First-principles data

gaseous MnCp(CO)(SMe2)⁺, sextet, cation of: carbonyl(cyclopentadienyl)(dimethyl sulfide)manganese by r2SCAN-D4//ωB97X-D3(BJ) (remark: a ground state's spin is unsure) -> electronic energy gap (quartet minus sextet) -0.39 eV